[r²SCAN+rVV10] pristine Co(0001), surface Co atom (bonded to H and 9 Co, and to C of the adsorbate; level with the adsorbate-free surface's top heavy atom; one of 2 alike) beside intact adsorbed MgCp2, surface concentration Γ = 1.19 nm⁻² (remark: partly dissociated, with a bond stretched by over 18%; at best metastable, as a reacted form is lower): Co–H bond length = 1.85 Å, length of the shortest cobalt–cobalt bond = 2.37 Å, longest Co–Co bond = 2.55 Å, Co–C bond length to the adsorbate = 2.37 Å
[r²SCAN+rVV10] pristine Mo(110), Co atom (bonded to H and 4 C, and to 3 Mo of the surface) of intact adsorbed dicobalt hexacarbonyl tert-butylacetylene, surface concentration Γ = 0.65 nm⁻² (remark: partly dissociated, with a bond stretched by over 18%): Co–H bond length = 1.60 Å, minimum bond distance r_min(Co–C) = 1.75 Å, longest Co-C bond distance = 2.06 Å, min. Co-Mo bond length (to surface) = 2.58 Å, longest Co–Mo bond length to the surface = 2.72 Å, Δz above the uppermost heavy atom of the adsorbate-free surface = 2.2 Å